PBEsol gives the band of the N-H stretch of weakly hydrogen-bonded NH bonded to three Al (the higher in wavenumber of 2 such; one mode per cell) at the reacting site after the step O-H* + MoO2Cl2 → O-MoO2Cl* + HCl on AlN(101̄0) with OH and H coadsorbed one per site on all first-layer Al and N atoms respectively (0.9 nm² cell) (remark: the product may have lower forms) an ω_harm of 3266 cm-1.
PBEsol predicts that the band of the symmetric N-C stretch of CH3 bonded to N (one mode per cell) at the reacting site after the step O-Hf(C5H5)(NMe2)2* → O-HfH(C5H5)(NMe2)* + MeN=CH2 (earlier: HfCp(NMe2)3 binds at O-H and loses NMe2 as HNMe2) on OH-terminated α-cristobalite SiO₂(101) with 4.9 single Si-OH groups per nm² (1.6 nm² cell) (remark: such values missed their lab check in r2SCAN+rVV10; the product may have lower forms) has an ω_harm of 952 cm-1.
PBEsol gives the band of the umbrella of CH3 bonded to Ga (2 modes per cell) at the reacting site after the step Ga(CH3)3(g) → Ga(CH3)2* + CH3* (at two bonded surface atoms (bare Si and bare Si)) on otherwise H-covered Si(110) (1.3 nm² cell) (remark: the product may have lower forms) an intensity-weighted band centre (harmonic) of 1150 cm-1.
r²SCAN+rVV10 gives the band of the wag of H bonded to Mo and Si (one mode per cell) at the reacting site before the step Cl* + SiH3* → SiH3Cl (earlier: SiH3Cl dissociates at its bond to Cl) on clean Mo(110) surface (1.1 nm² cell) (remark: such values missed their lab check in r2SCAN+rVV10) an ω_harm of 352 cm-1 and a harmonic frequency with H replaced by D of 253 cm-1.
r²SCAN+rVV10 gives the band of the scissor of NH2 bonded to Si (6 modes per cell) at the reacting site before the step N-H* + HfBr4 → N-HfBr3* + HBr on (0001) surface of β-Si₃N₄ bearing 6.0 NH₂ and 6.0 NH per square nanometer (1.5 nm² cell) (remark: such values missed their lab check in r2SCAN+rVV10) an intensity-weighted band centre (harmonic) of 1534 cm-1 and a harmonic frequency with H replaced by D of 1153 cm-1.
r²SCAN+rVV10 predicts that the band of the rock of CH3 bonded to N (the 2nd highest in wavenumber of 3 such; 4 modes per cell) at the reacting site after the step Hf(NMe2)4 → Hf(NMe2)3* + NMe2* on clean Al(111) surface (1.1 nm² cell) (remark: such values missed their lab check in r2SCAN+rVV10; the product may have lower forms) has an intensity-weighted band centre (harmonic) of 1142 cm-1 and a harmonic frequency with H replaced by D of 919 cm-1.
PBEsol predicts that the band of the antisymmetric N-C stretch of CH3 bonded to N (mixed with the rock of CH3 bonded to N; the 2nd highest in wavenumber of 3 such; one mode per cell) at the reacting site after the step Ti(NMe2)4 → Ti(NMe2)3* + NMe2* on clean Ir(111) surface (1.0 nm² cell) (remark: such values missed their lab check in r2SCAN+rVV10; the product may have lower forms) has an ω_harm of 1123 cm-1.
PBEsol predicts that the band of the C-C stretch of CH bonded to two C and two Ru (mixed with the Ru-C stretch of C bonded to two C and four Ru; bend of CH bonded to two C and two Ru; the lower in wavenumber of 2 such; one mode per cell) at the reacting site after the step RuCp2 → C10H9Ru* + H* (RuCp2 dissociates at a C-H bond of a ring) on clean Ru(0001) surface (1.0 nm² cell) (remark: such values missed their lab check in r2SCAN+rVV10; the product may have lower forms) has an ω_harm of 908 cm-1.